Calculations on a Ga atom (bonded to 5 O; 3.70 Å from the defect) at interstitial H (charge -1; as H on metal; nearest metals Ga at 1.8 Å, In at 1.9 Å, Ga at 2.8 Å, Ga at 3.0 Å and Zn at 3.2 Å) in a-InGaZnO (In:Ga:Zn = 1:4:1) with r2SCAN meta-GGA (remark: such values missed their lab check; a learned potential made the glass; usually not the lowest form at this charge) yield a gallium-71 quadrupolar coupling C_Q of -6.5 MHz and a quadrupole asymmetry parameter η of 0.41.

With HSE06 on r2SCAN geometries, we obtain for a Ga atom (bonded to 6 O; to 5 O without the defect; 2.66 Å from the defect) at interstitial H (charge +1; as a hydroxyl; nearest metals Ga at 2.7 Å, In at 2.7 Å, In at 2.8 Å, In at 2.9 Å and In at 3.0 Å) in amorphous In-Ga-Zn oxide (In:Ga:Zn = 4:1:1) (remark: such values missed their lab check; a learned potential made the glass; includes a lasting rearrangement of the glass) a gallium-71 quadrupolar coupling C_Q of 7.3 MHz.

Calculations on a Ga atom (bonded to 4 O at 1.83 to 1.93 Å) in a-InGaZnO (In:Ga:Zn = 2:3:1) (defect-free, quenched sample 3) with HSE06 on r2SCAN geometries (remark: such values missed their lab check; a learned potential made the glass; the sign means little, as η is near 1) yield a gallium-71 quadrupolar coupling C_Q of 18.0 MHz.

With LAK on r2SCAN geometries, we obtain for a Ga atom (bonded to 4 O; 2.84 Å from the defect) at interstitial H (charge -1; as H on metal; nearest metals Ga at 1.5 Å, In at 2.5 Å, Ga at 2.8 Å, Ga at 2.9 Å and Ga at 3.2 Å) in amorphous ternary oxide containing indium and gallium in a mole ratio of 1 to 5 (remark: such values missed their lab check; a learned potential made the glass; usually not the lowest form at this charge) a gallium-71 quadrupolar coupling C_Q of 17.4 MHz.

Calculations on a Ga atom (bonded to 4 O; to 5 O without the defect; 3.07 Å from the defect) at an O vacancy holding two H (charge 0; as two H on metals; the missing O was bonded to 1 In, 2 Ga and 1 Zn; nearest metals Ga at 1.7 Å, Zn at 1.8 Å, In at 2.2 Å, Ga at 3.1 Å and In at 3.7 Å) in a-InGaZnO (In:Ga:Zn = 2:1:1) with LAK on r2SCAN geometries (remark: such values missed their lab check; a learned potential made the glass) yield a gallium-71 quadrupolar coupling C_Q of 20.6 MHz.

With HSE06 on r2SCAN geometries, we obtain for a Ga atom (bonded to 5 O at 1.89 to 2.11 Å) in amorphous ternary oxide containing gallium and zinc in a mole ratio of 1 to 5 (defect-free, quenched sample 6) (remark: such values missed their lab check; a learned potential made the glass; the sign means little, as η is near 1) a gallium-71 quadrupolar coupling C_Q of -24.2 MHz.

Calculations on a Ga atom (bonded to 4 O at 1.78 to 1.90 Å) in amorphous Ga-Zn oxide (Ga:Zn = 5:1) (defect-free, quenched sample 5) with r2SCAN meta-GGA (remark: such values missed their lab check; a learned potential made the glass) yield a gallium-71 quadrupolar coupling C_Q of -15.5 MHz and a quadrupole asymmetry parameter η of 0.42.

Calculations on a Ga atom (bonded to 4 O; 3.47 Å from the defect) at interstitial H (charge +1; as a hydroxyl; nearest metals In at 2.5 Å, In at 2.6 Å, Ga at 2.6 Å, In at 3.0 Å and In at 3.3 Å) in amorphous ternary oxide containing indium and gallium in a mole ratio of 2 to 1 with HSE06 on r2SCAN geometries (remark: such values missed their lab check; a learned potential made the glass) yield a gallium-71 quadrupolar coupling C_Q of 30.2 MHz.

Calculations on a Ga atom (bonded to 5 O at 1.88 to 2.01 Å) in amorphous Ga2O3 (defect-free, quenched sample 6) with HSE06 on r2SCAN geometries (remark: such values missed their lab check; a learned potential made the glass) yield a gallium-71 quadrupolar coupling C_Q of 4.5 MHz.

Calculations on a Ga atom (bonded to 4 O; 3.27 Å from the defect) at interstitial H (charge +1; as a hydroxyl; nearest metals Zn at 2.4 Å, Ga at 2.4 Å, Zn at 2.6 Å, In at 2.7 Å and Ga at 3.3 Å) in a-InGaZnO (In:Ga:Zn = 1:1:4) with HSE06 on r2SCAN geometries (remark: such values missed their lab check; a learned potential made the glass; includes a lasting rearrangement of the glass) yield a gallium-71 quadrupolar coupling C_Q of 7.1 MHz.

With HSE06 on r2SCAN geometries, we obtain for a Ga atom (bonded to 5 O; 2.72 Å from the defect) at an O vacancy holding two H (charge +2; as one H on metal and a hydroxyl; the missing O was bonded to 2 In and 1 Ga; nearest metals Ga at 1.9 Å, In at 2.3 Å, In at 2.4 Å, In at 3.4 Å and Ga at 3.5 Å) in amorphous ternary oxide containing indium and gallium in a mole ratio of 1 to 2 (remark: such values missed their lab check; a learned potential made the glass; includes a lasting rearrangement of the glass) a gallium-71 quadrupolar coupling C_Q of 25.2 MHz.

With LAK on r2SCAN geometries, we obtain for a Ga atom (bonded to 5 O; 3.14 Å from the defect) at interstitial H (charge -1; as H on metal; nearest metals In at 1.8 Å, In at 2.3 Å, Ga at 2.4 Å, Ga at 2.7 Å and Ga at 3.1 Å) in a-InGaZnO (In:Ga:Zn = 1:3:2) (remark: such values missed their lab check; a learned potential made the glass; usually not the lowest form at this charge; includes a lasting rearrangement of the glass) a gallium-71 quadrupolar coupling C_Q of -22.3 MHz.

With r2SCAN meta-GGA, we obtain for a Ga atom (neighbours O at 1.91, 1.92, 1.96 and 1.98 Å; H at 1.66 Å; nearest metal Zn at 2.84 Å; 1.66 Å from the defect) at interstitial H (charge -1; as H on metal; nearest metals Ga at 1.7 Å, Zn at 1.8 Å, Zn at 2.3 Å, Ga at 2.4 Å and Ga at 3.5 Å) in amorphous In-Ga-Zn oxide (In:Ga:Zn = 1:1:2) (remark: such values missed their lab check; a learned potential made the glass; usually not the lowest form at this charge) a gallium-71 quadrupolar coupling C_Q of 18.6 MHz and a quadrupole asymmetry parameter η of 0.34.

Calculations on a Ga atom (bonded to 4 O at 1.80 to 1.90 Å) in a-InGaZnO (In:Ga:Zn = 3:2:1) (defect-free, quenched sample 7) with r2SCAN meta-GGA (remark: such values missed their lab check; a learned potential made the glass) yield a gallium-71 quadrupolar coupling C_Q of 18.7 MHz and a quadrupole asymmetry parameter η of 0.03.

Calculations on a Ga atom (bonded to 4 O; 3.73 Å from the defect) at interstitial H (charge -1; as H on metal; nearest metals Ga at 1.7 Å, In at 1.9 Å, In at 2.3 Å, Zn at 3.2 Å and Ga at 3.5 Å) in a-InGaZnO (In:Ga:Zn = 3:1:2) with HSE06 on r2SCAN geometries (remark: such values missed their lab check; a learned potential made the glass; usually not the lowest form at this charge; the sign means little, as η is near 1) yield a gallium-71 quadrupolar coupling C_Q of -8.5 MHz.

With r2SCAN meta-GGA, we obtain for a Ga atom (with a share of the trapped electrons; neighbours O at 1.91, 1.91 and 1.95 Å; nearest metal Ga at 2.48 Å; 1.52 Å from the defect) at an O vacancy (charge 0; the missing O was bonded to 1 In and 2 Ga; nearest metals Ga at 1.5 Å, Ga at 1.8 Å, In at 2.9 Å, In at 2.9 Å and Zn at 3.2 Å) in a-InGaZnO (In:Ga:Zn = 1:2:1) (remark: such values missed their lab check; a learned potential made the glass) a gallium-71 quadrupolar coupling C_Q of -24.2 MHz and a quadrupole asymmetry parameter η of 0.59.

With r2SCAN meta-GGA, we obtain for a Ga atom (with a share of the trapped electrons; neighbours O at 1.83, 1.97 and 2.00 Å; nearest metal Ga at 2.46 Å; 2.41 Å from the defect) at interstitial H (charge -1; as a hydroxyl; nearest metals Zn at 2.4 Å, Ga at 2.4 Å, Ga at 2.4 Å, Zn at 2.5 Å and Ga at 2.6 Å) in amorphous ternary oxide containing gallium and zinc in a mole ratio of 2 to 1 (remark: such values missed their lab check; a learned potential made the glass; metals trap two of the electrons; includes a lasting rearrangement of the glass) a gallium-71 quadrupolar coupling C_Q of -31.8 MHz and a quadrupole asymmetry parameter η of 0.69.

Calculations on a Ga atom (bonded to 5 O at 1.85 to 2.06 Å) in amorphous ternary oxide containing gallium and zinc in a mole ratio of 1 to 2 (defect-free, quenched sample 5) with r2SCAN meta-GGA (remark: such values missed their lab check; a learned potential made the glass) yield a gallium-71 quadrupolar coupling C_Q of 12.5 MHz and a quadrupole asymmetry parameter η of 0.60.

Calculations on a Ga atom (bonded to 4 O; 2.50 Å from the defect) at interstitial H (charge -1; as a hydroxyl; nearest metals Zn at 2.5 Å, Ga at 2.5 Å, Zn at 2.5 Å, Ga at 2.6 Å and Ga at 3.0 Å) in amorphous ternary oxide containing gallium and zinc in a mole ratio of 1 to 1 with HSE06 on r2SCAN geometries (remark: such values missed their lab check; a learned potential made the glass; metals trap two of the electrons; includes a lasting rearrangement of the glass) yield a gallium-71 quadrupolar coupling C_Q of 18.1 MHz.

Calculations on a Ga atom (bonded to 5 O at 1.95 to 2.04 Å) in amorphous In-Ga oxide (In:Ga = 3:1) (defect-free, quenched sample 5) with HSE06 on r2SCAN geometries (remark: such values missed their lab check; a learned potential made the glass) yield a gallium-71 quadrupolar coupling C_Q of 15.9 MHz.

Calculations on a Ga atom (with a share of the trapped electrons; neighbours O at 1.86, 1.86 and 1.87 Å; nearest metal Zn at 2.53 Å; 1.71 Å from the defect) at an O vacancy with one H 2.1 Å away (charge -1; as H on metal; the missing O was bonded to 1 Ga and 3 Zn; the metals nearest to the vacant site are Ga at 1.7 Å, Zn at 1.8 Å, Zn at 2.0 Å, Zn at 2.6 Å and Zn at 2.7 Å) in amorphous InGaZnO4 (cooled at 270 K/ps) with LAK on r2SCAN geometries (remark: such values missed their lab check; a learned potential made the glass; it may ionize in a larger cell; metals trap two of the electrons, and in HSE06 such forms are almost never as stable as charge +1; includes a lasting rearrangement of the glass; the sign means little, as η is near 1) yield a gallium-71 quadrupolar coupling C_Q of 6.0 MHz and a quadrupole asymmetry parameter η of 0.83.

Calculations on a Ga atom (bonded to 5 O; to 6 O without the defect; 3.57 Å from the defect) at interstitial H (charge -1; as H on metal; nearest metals In at 1.8 Å, In at 2.2 Å, In at 2.8 Å, Ga at 3.6 Å and In at 3.6 Å) in a-InGaZnO (In:Ga:Zn = 3:1:1) with r2SCAN meta-GGA (remark: such values missed their lab check; a learned potential made the glass; the structure isn't a minimum in HSE06; usually not the lowest form at this charge; includes a lasting rearrangement of the glass) yield a gallium-71 quadrupolar coupling C_Q of -19.5 MHz and a quadrupole asymmetry parameter η of 0.11.

Calculations on a Ga atom (bonded to 4 O; 2.62 Å from the defect) at an O vacancy with one H 2.5 Å away (charge -1; as H on metal; the missing O was bonded to 3 In; the metals nearest to the vacant site are In at 1.6 Å, In at 1.9 Å, In at 2.2 Å, Ga at 3.2 Å and In at 3.5 Å) in amorphous In-Ga oxide (In:Ga = 1:1) with LAK on r2SCAN geometries (remark: such values missed their lab check; a learned potential made the glass; metals trap two of the electrons, and in HSE06 such forms are almost never as stable as charge +1) yield a gallium-71 quadrupolar coupling C_Q of 19.6 MHz.